{"formula": "CH3OH adsorbate on RuAl(100), Al-terminated", "xc": "detailed balance with unit sticking on r2SCAN+rVV10//rev-vdW-DF2", "remark": "the same calculation in rev-vdW-DF2 missed its lab check on binding energies", "log10 of the desorption rate constant in s⁻¹ (200 °C)": 7.8, "log10 of the desorption rate constant in s⁻¹ (300 °C)": 9.2, "log10 of the desorption rate constant in s⁻¹ (400 °C)": 10.1}
{"formula": "adsorbed C2H2 on Al/Rh-terminated RhAl(110)", "xc": "detailed balance with unit sticking on optB88-vdW//rev-vdW-DF2", "remark": "the same calculation in rev-vdW-DF2 missed its lab check on binding energies", "log10 of the desorption rate constant in s⁻¹ (200 °C)": -6.3, "log10 of the desorption rate constant in s⁻¹ (300 °C)": -2.3, "log10 of the desorption rate constant in s⁻¹ (400 °C)": 0.6}
{"formula": "Si3H8 adsorbate on TaSi2(10-12), Si-terminated", "xc": "detailed balance with unit sticking on rev-vdW-DF2", "remark": "this method missed its lab check on binding energies; some starts fell apart, so it may be short-lived", "log10 of the desorption rate constant in s⁻¹ (200 °C)": 6.3, "log10 of the desorption rate constant in s⁻¹ (300 °C)": 8.4, "log10 of the desorption rate constant in s⁻¹ (400 °C)": 9.8}
{"formula": "adsorbed AlH2I on Al/Co-terminated CoAl(110)", "xc": "detailed balance with unit sticking on RPBE//rev-vdW-DF2", "remark": "the same calculation in rev-vdW-DF2 missed its lab check on binding energies; some starts fell apart, so it may be short-lived", "log10 of the desorption rate constant in s⁻¹ (200 °C)": -14.9, "log10 of the desorption rate constant in s⁻¹ (300 °C)": -9.5, "log10 of the desorption rate constant in s⁻¹ (400 °C)": -5.7}
{"formula": "adsorbed (CH3)3CNH2 on Si-terminated tetragonal WSi2(112)", "xc": "detailed balance with unit sticking on rev-vdW-DF2", "remark": "this method missed its lab check on binding energies", "log10 of the desorption rate constant in s⁻¹ (200 °C)": 3.3, "log10 of the desorption rate constant in s⁻¹ (300 °C)": 5.7, "log10 of the desorption rate constant in s⁻¹ (400 °C)": 7.3}
{"formula": "cyclo-C(CH2CH3)CH2CH2CHCHCH adsorbed on Ru(10-11)", "xc": "detailed balance with unit sticking on rev-vdW-DF2", "remark": "this method missed its lab check on binding energies", "log10 of the desorption rate constant in s⁻¹ (200 °C)": -12.2, "log10 of the desorption rate constant in s⁻¹ (300 °C)": -6.8, "log10 of the desorption rate constant in s⁻¹ (400 °C)": -3.0}
{"formula": "surface-bound AlH2(hfacac) on Rh(111)", "case": "hfac: hexafluoroacetylacetonate", "xc": "detailed balance with unit sticking on RPBE//rev-vdW-DF2", "remark": "the same calculation in rev-vdW-DF2 missed its lab check on binding energies; some starts fell apart, so it may be short-lived", "log10 of the desorption rate constant in s⁻¹ (200 °C)": 11.3, "log10 of the desorption rate constant in s⁻¹ (300 °C)": 12.8, "log10 of the desorption rate constant in s⁻¹ (400 °C)": 13.7}
{"formula": "AlCl3 adsorbate on Cu(111)", "xc": "detailed balance with unit sticking on r2SCAN+rVV10//rev-vdW-DF2", "remark": "the same calculation in rev-vdW-DF2 missed its lab check on binding energies", "log10 of the desorption rate constant in s⁻¹ (200 °C)": -1.4, "log10 of the desorption rate constant in s⁻¹ (300 °C)": 1.5, "log10 of the desorption rate constant in s⁻¹ (400 °C)": 3.6}
{"formula": "TiI4 adsorbed on the (131) surface of C54-phase TiSi2 with mixed Si/Ti termination (lattice parameters a < b < c)", "xc": "detailed balance with unit sticking on RPBE//rev-vdW-DF2", "remark": "the same calculation in rev-vdW-DF2 missed its lab check on binding energies; some starts fell apart, so it may be short-lived", "log10 of the desorption rate constant in s⁻¹ (200 °C)": -2.4, "log10 of the desorption rate constant in s⁻¹ (300 °C)": 1.1, "log10 of the desorption rate constant in s⁻¹ (400 °C)": 3.5}
{"formula": "NHNH adsorbate on Mo(321)", "xc": "detailed balance with unit sticking on RPBE//rev-vdW-DF2", "remark": "the same calculation in rev-vdW-DF2 missed its lab check on binding energies", "log10 of the desorption rate constant in s⁻¹ (200 °C)": -10.6, "log10 of the desorption rate constant in s⁻¹ (300 °C)": -5.7, "log10 of the desorption rate constant in s⁻¹ (400 °C)": -2.4}
{"formula": "cyclo[CH2CH2CH2CH2CH2] adsorbed on N/Ti-terminated TiN(100)", "xc": "detailed balance with unit sticking on optB88-vdW//rev-vdW-DF2", "remark": "the same calculation in rev-vdW-DF2 missed its lab check on binding energies", "log10 of the desorption rate constant in s⁻¹ (200 °C)": 10.1, "log10 of the desorption rate constant in s⁻¹ (300 °C)": 11.1, "log10 of the desorption rate constant in s⁻¹ (400 °C)": 11.7}
{"formula": "SiH3N(C(CH3)(NCH(CH3)2))(CH(CH3)2) surface species on (110)-oriented, Co/Si-terminated CoSi2", "xc": "detailed balance with unit sticking on optB88-vdW//rev-vdW-DF2", "remark": "the same calculation in rev-vdW-DF2 missed its lab check on binding energies; some starts fell apart, so it may be short-lived", "log10 of the desorption rate constant in s⁻¹ (200 °C)": 9.1, "log10 of the desorption rate constant in s⁻¹ (300 °C)": 10.6, "log10 of the desorption rate constant in s⁻¹ (400 °C)": 11.7}